Simulation summary

Compound & Symmetry & System & Theory & Remark & Result \\
\hline
t-ZrO2 (P42/nmc) co-doped on the anion sublattice with 1.56% N and 1.56% Cl & - & Zr32O62NCl supercell, zero stress & DFT-PBEsol & the same calculation in r2SCAN+rVV10 missed its lab check; the tetragonal cell is distorted, and is tetragonal only on average; functionals disagree widely & mean static dielectric constant at fixed strain 34.6; smallest principal component of the clamped static dielectric tensor 23.6; intermediate principal value of the clamped static dielectric tensor 37.4; largest principal low-frequency dielectric constant, clamped (fixed strain) 42.6 \\
rhombohedral AlLaO3 & R-3c & complex of N at the O position and N at the O position (NO–NO), ground-state structure at each charge state q & DFT-r2SCAN & rough, as the host's stress is far from linear; the supercell may bias an open shell's anisotropy; not checked against measurements & formation energy shift per percent of tensile biaxial (001) strain, q = +2, at E_F = E_V -248 meV/%; strain sensitivity of the defect formation energy under [100] uniaxial tensile stress, signed minimum over orientations (q = +2, Fermi level at VBM) -74 meV/%; upper limit over orientations of the formation energy vs. tensile strain slope, uniaxial stress along [100], charge +2, Fermi energy at the valence band edge -23 meV/% \\
amorphous In-Ga-Zn oxide (In:Ga:Zn = 1:2:1) & - & O atom (neighbours Ga at 1.81 Å (which has 4 O), Zn at 1.87 Å (3 O), In at 2.08 Å (5 O); 2.71 Å from the defect) at an O vacancy (charge 0; the missing O was bonded to 1 In, 1 Ga and 1 Zn; nearest metals Ga at 1.7 Å, In at 1.8 Å, Zn at 1.9 Å, Ga at 3.7 Å and In at 4.0 Å) & DFT-r2SCAN & such values missed their lab check; a learned potential made the glass & nuclear quadrupole coupling constant C_Q of ¹⁷O 5.26 MHz; asymmetry η_Q of the quadrupole coupling tensor 0.73 \\
aminated monoclinic HfO2(001), with 3.8 bridging NH2 and 3.8 bridging OH per nm² & - & band of the bend of OH bonded to three Hf (mixed with the twist of NH2 bonded to two Hf; the lower in wavenumber of 2 such; one mode per cell) at the reacting site after the step N-H* + HfCl4 → N-HfCl3* + HCl, 1.1 nm² cell & rev-vdW-DF2 & not checked against measurements; the product may have lower forms & out-of-plane IR intensity per cell 15 km/mol \\
lanthanum-doped wurtzite ZnO (12.5% of the cation sites) with 6.25% compensating cation vacancies & - & unstressed, one Zn39La6O48 SQS, uniform polarity inversion across the flat-layer hexagonal state & DFT (LDA) & the same calculation in r2SCAN+rVV10 missed its lab check; real films switch at far lower fields & intrinsic switching field from the maximum slope of the energy path, forward 19.1 MV/cm; backward intrinsic coercive field (maximum-slope estimate from the switching path) 15.5 MV/cm \\
the transition state of the gas-phase protolysis MoH2(EtCp)2 + CH3OH → MoH2(CH3O)(EtCp) + EtCpH & - & singlet path; EtCpH: 1-ethylcyclopentadiene & ωB97X-D3(BJ) & - & breaking molybdenum–carbon bond distance 2.16 Å; bond order (Mayer) of the Mo–C bond undergoing cleavage 1.96; breaking hydrogen–oxygen bond distance 1.25 Å; bond order (Mayer) of the H–O bond undergoing cleavage 0.38; length of the forming Mo–O bond 2.11 Å; Mo–O Mayer bond order (forming bond) 0.48 \\
Al on Hf's site near the interface of amorphous HfO2 on amorphous Al2O3 & - & 2.2 Å into the amorphous HfO2 from interface 2, at a site bonded to 6 O & TASK & one site in one model; involves a charge at which the stack's own anions bond to each other; not converged with the cell's size; the same calculation in HSE06 missed its lab check & effective correlation energy U for defect charge q = 0 0.35 eV \\
H/Ge(111) at a coverage of one H on every top-layer Ge atom & - & etch step (*Ge)SiI3 + H(g) → *Ge• + SiHI3(g) (H• breaking the last Si-Ge back bond, from the Si side), 1.25 nm² surface cell & r²SCAN+rVV10 & its k-points omit Γ, so the gap may be too wide & vacuum-referenced energy of the slab's lowest unoccupied state after reaction and desorption of any volatile product -4.14 eV \\
single Cl-for-O substitution in an amorphous oxide with cation composition In:Ga:Zn = 5:1:6 & - & site: O, original first shell: 3 Zn at 1.94/1.97/2.03 Å + 1 In at 2.10 Å & DFT-HSE06 & a learned potential made the glass; not checked against measurements; one site in one model; includes a lasting rearrangement of the glass & Fermi level, counted upwards from the conduction band minimum, at which the ion takes two electrons and parts into a neutral O vacancy and a distant ion (charge +1) 1.06 eV \\
amorphous gallium-zinc oxide (2:1 Ga:Zn) & - & O atom (bonded to 1 Ga and 2 Zn at 1.80 to 1.97 Å), defect-free, melt-quenched sample 3 & HSE06 on r²SCAN geometries & such values missed their lab check; a learned potential made the glass & nuclear quadrupole coupling constant C_Q of ¹⁷O 5.89 MHz \\
bare InP(110) & - & etch step *InCl2 + Cl2(g) → *InCl2-Cl + Cl (on 1 P), where Cl is shared with In (Cl2 splitting its Cl-Cl bond; once the site has reacted with 2 Cl2), 1.47 nm² cell & RPBE//r²SCAN+rVV10 & not checked against measurements; a barrierless path may exist; a higher saddle may lie on the way; a lower path may exist; the reference surface relaxed to a lower form; the saddle covers only a later part of the step & activation energy from the initial state 0.65 eV; energy of the transition state relative to the isolated reactants -1.93 eV \\
amorphous indium-gallium oxide (2:1 In:Ga) & - & In atom (bonded to 5 O; to 6 O without the defect; 2.36 Å from the defect) at interstitial H (charge -1; as a hydroxyl; nearest metals In at 2.4 Å, Ga at 2.4 Å, In at 2.6 Å, In at 2.6 Å and In at 3.1 Å) & HSE06 on r²SCAN geometries & such values missed their lab check, which had only other elements; a learned potential made the glass; metals trap two of the electrons, and in HSE06 such forms are almost never as stable as charge +1; includes a lasting rearrangement of the glass; the sign means little, as η is near 1 & ¹¹⁵In NQCC (C_Q) 161 MHz \\
cubic Y2O3 & - & Hf at the Y position (HfY), Y site with O coordination number 6 and average bond distance 2.28 Å, supercell moment 1 μB for charge 0, 0 μB for charge -1, metastable atomic arrangement for charge -1 & DFT-r2SCAN & a lower electronic state was found; one charge would lose its carrier to a band; the host also self-traps holes; such energies were too low in their lab check & vertical luminescence energy for valence-band hole capture, initial defect charge -1 4.07 eV \\
gas-phase ligand-exchange reaction ReF6 + AlI3 → ReF5I + AlFI2 & - & - & transition-state theory with Eckart tunneling on ωB97M-V//ωB97X-D3(BJ) & not checked against measurements; overstated, as the saddle lies below the reactants; strong spin-orbit coupling is left out & base-10 logarithm of the limiting high-pressure rate constant k_∞ in cm³ molecule⁻¹ s⁻¹ at 100 °C -16.1; base-10 logarithm of the limiting high-pressure rate constant k_∞ in cm³ molecule⁻¹ s⁻¹ at 200 °C -16.0; base-10 logarithm of the limiting high-pressure rate constant k_∞ in cm³ molecule⁻¹ s⁻¹ at 300 °C -15.9; base-10 logarithm of the limiting high-pressure rate constant k_∞ in cm³ molecule⁻¹ s⁻¹ at 400 °C -15.8 \\
amorphous gallium-zinc oxide (1:1 Ga:Zn) & - & O atom (bonded to 2 Ga and 2 Zn; to 1 Ga and 2 Zn without the defect; 3.63 Å from the defect) at interstitial H (charge -1; as a hydroxyl; nearest metals Zn at 2.4 Å, Zn at 2.4 Å, Zn at 2.5 Å, Zn at 2.6 Å and Ga at 2.7 Å) & LAK on r²SCAN geometries & such values missed their lab check; a learned potential made the glass; metals trap two of the electrons; includes a lasting rearrangement of the glass & nuclear quadrupole coupling constant C_Q of ¹⁷O 1.49 MHz \\
t-phase ZrO2 (space group P42/nmc) with 6.25 cation% Y and 6.25 cation% V & - & fully relaxed, single Zr28Y2V2O64 SQS & r²SCAN+rVV10 & - & effective CN of O 3.0; mean bond length around O 2.100 Å \\
Pt(CH3)3Cp adsorbed on Si-terminated PtSi(011) (axes b < a < c) precovered with 17.7 Pt per nm² & - & 1.58 nm² cell & optB88-vdW//rev-vdW-DF2 & the same calculation in rev-vdW-DF2 missed its lab check on clean surfaces & formation energy (against Pt(CH3)3Cp(g)) -2.05 eV \\
elementary step CH3CH2I* → CH2CH2I* + H* on O-covered Mo(110) with 10.7 preadsorbed O atoms per nm² & - & surface cell area 1.12 nm² & harmonic transition-state theory on optB88-vdW//rev-vdW-DF2 & the same calculation in rev-vdW-DF2 missed its lab check on clean surfaces' barriers; the layer has a lower arrangement that the search missed; the barrier may be too high, as the path starts above the reactants' lowest state; the layer rearranges into a higher form than its reference, and a lower one may exist; any barrier to entering the layer is left out; further bonds break past the saddle & log10 of the reactive uptake coefficient at 300 °C, excluding site blocking by the layer -3.9 \\
α-Al2O3 & R-3c & complex of C at the O position and Mg at the Al position (CO–MgAl), charge 0, spin 1/2, about C1 symmetry, nucleus: O with 4 Al at 1.83 to 1.98 Å, 2.5 Å from the atom with the most spin & DFT-HSE06 & - & l = 1 component of the spin population in the atom's PAW sphere 0.045 electrons \\
reaction Ru(acac)3(g) + 4 Al(CH3CH(CH2)CH3)3(g) → RuAl(s) + 3 Al(CH3CH(CH2)CH3)2(acac)(g) + 6 CH3C(CH2)CH3(g) + 3 H2(g) & - & acac: acetylacetonate & rev-vdW-DF2 & this method missed its lab check, putting depositions too far uphill & ZPE-uncorrected reaction energy (electronic energies only) -4.15 eV; free energy change of the reaction at 200 °C, 1 bar of each gas -9.73 eV; free energy change of the reaction at 300 °C, 1 bar of each gas -10.72 eV; free energy change of the reaction at 400 °C, 1 bar of each gas -11.71 eV \\
α-cristobalite SiO2(101) with 4.9 F per nm², then modified (added HF: 3.7 per nm²) & - & recoil ejection of SiF2(OH) from the surface, kick along the outward normal to the group SiF2(OH) as a whole, which has 1 Si-O bond to the surface and whose Si lies 1.03 Å below the highest atom, 1.63 nm² cell at 0 K & DFT-r2SCAN & not checked against measurements & energy cost of removing a neutral SiF2(OH) group with both fragment and surface held rigid 6.70 eV \\
tetragonal MoSi2 & I4/mmm & suspended (110)-oriented film, 2.94 nm in thickness,, 13-atomic-layer slab, ordered F adsorption on the top side at a coverage of 5.6 × 10¹⁴ atoms/cm² & RPBE on rescaled r²SCAN geometries & not checked against measurements & adsorption energy per F atom relative to ½ F2 (negative = bound, no ZPE) -3.44 eV \\
Zr on Cu's site in amorphous Cu50Zr50 & - & mean over sites & DFT-r2SCAN & a learned potential made the glass & QTAIM charge of Zr 0.19 e; Bader region volume of the Zr atom 19.6 Å3; magnetic moment of the zirconium atom, m(Zr) 0 μ_B; shortest interatomic distance from Zr 2.60 Å \\
3C-SiC & - & Be at the Si position (BeSi), 3C polytype, charge 0, spin 1, about C2v symmetry, nucleus: Si with 4 C at 1.87 to 1.90 Å, 1.87 Å from the atom with the most spin, mean of 4 alike & PBEsol on HSE06 geometries & - & integrated spin magnetization in the atom's Voronoi volume 0.007 electrons \\